Simulation summary

* H$_{4}$I$_{2}$O$_{2}$V (space group No. 12): PBEsol magnetization M 0.33 μB/atom
* Ni$_{4}$Rh (110) surface (space group No. 87), film 11.9 angstroms in thickness: HSE06 (remark: doubtful: the cells may be in different spin or electronic states, so their differences needn't come from the stated change) magnetization M 0.93 μB/atom
* Mn$_{4}$NbZr (space group No. 164): HSE06 magnetization M 1.60 μB/atom
* Pd$_{5}$V$_{2}$ (001) surface (space group No. 15), film 3.5 angstroms in thickness: TASK magnetization M 0.82 μB/atom
* CoMo$_{2}$Ni (100) surface (space group No. 139), film 5.5 angstroms in thickness: r2SCAN magnetization M 0.21 μB/atom
* Fe$_{3}$MnNi$_{3}$Pt (space group No. 44): PBEsol magnetization M 1.52 μB/atom
* Co$_{2}$CuNi (11$\bar{2}$0) surface (space group No. 160), film 4.9 angstroms in thickness: r2SCAN magnetization M 1.12 μB/atom
* Al$_{3}$Co$_{2}$Zn (space group No. 123): r2SCAN magnetization M 0.20 μB/atom
* Br$_{6}$KRbRe (space group No. 216): LDA (remark: not the ground state) magnetization M 0.33 μB/atom
* Br$_{6}$Cu$_{2}$Mo (space group No. 148), two-dimensional crystal, 1L: r2SCAN+rVV10 magnetization M 0.22 μB/atom
* V2FePt3 (space group Cmmm), (010) surface, 5.7 Å film: PBEsol (remark: not the ground state; doubtful) magnetization M 0.19 μB/atom
* CuNi$_{3}$Pd (space group No. 63): r2SCAN magnetization M 0.48 μB/atom
* BaCoF$_{6}$ (11$\bar{2}$0) surface (space group No. 166), film 7.3 angstroms in thickness: HSE06 magnetization M 0.62 μB/atom
* BaRhTeO6, (11-20) film, about 8 Å thick (on the ordered crystal's own axes): HSE06 magnetization M 0.11 μB/atom
* FeGa$_{2}$Se$_{4}$ (space group No. 121): PBEsol magnetization M 0.57 μB/atom
* FeLiO$_{3}$ (space group No. 52): PBEsol (remark: not the ground state) magnetization M 0.60 μB/atom
* GdNi2Pd2In (space group Imm2): PBEsol+SOC magnetization M 1.15 μB/atom
* MoMnIrSi (space group F-43m), (110) surface, 8.4 Å film: vdW-DF (remark: doubtful) magnetization M 0.57 μB/atom
* Fe$_{2}$MnPt$_{8}$ (001) surface (space group No. 12), film 11.8 angstroms in thickness: r2SCAN magnetization M 1.22 μB/atom
* Au$_{8}$Cu$_{2}$Mn, thin film exposing the (110) face, ≈8-Å-thick layer with the outermost Au substituted by Pd, indices in the ordered crystal's lattice basis: r2SCAN magnetization M 0.42 μB/atom
* CoCu$_{2}$Ni (11$\bar{2}$0) surface (space group No. 160), film 5.0 angstroms in thickness: PBEsol magnetization M 0.60 μB/atom
* CoNiPt$_{2}$ (11$\bar{2}$0) surface (space group No. 166), film 12.0 angstroms in thickness: HSE06 magnetization M 0.93 μB/atom
* ordered Hf$_{0.8}$Zr$_{0.2}$Co (110) surface (space group No. 123), film 8.8 angstroms in thickness: r2SCAN magnetization M 0.25 μB/atom
* AuCuZr, thin film exposing the (100) face, ~8 Å thick, outermost Au replaced by Pt: HSE06 (remark: doubtful) magnetization M 0.16 μB/atom
* cobalt(II) pyrovanadate (010) surface (space group No. 12), film 12.7 angstroms in thickness: HSE06 magnetization M 0.55 μB/atom
* TaRuO4 (space group I41md), (110) surface, 4.8 Å film: r2SCAN magnetization M 0.17 μB/atom
* MnSbTe (space group P21/c), (001) surface, 11.8 Å film: PBEsol magnetization M 0.58 μB/atom
* Br$_{5}$ClIrRb$_{2}$ (space group No. 107): HSE12 magnetization M 0.11 μB/atom
* FeMoNiRh (space group No. 119): r2SCAN magnetization M 0.64 μB/atom
* Co3Cu5 (space group Fmmm): r2SCAN magnetization M 0.68 μB/atom
* FeNi, thin film exposing the (110) face, parent-cubic {110} orientation, thickness of about 10 Å, with replacement of the outermost iron by manganese: vdW-DF-cx magnetization M 1.77 μB/atom
* MnPt2Zn8 (space group Immm), (001) surface, 10.5 Å film: r2SCAN (remark: not the ground state) magnetization M 0.30 μB/atom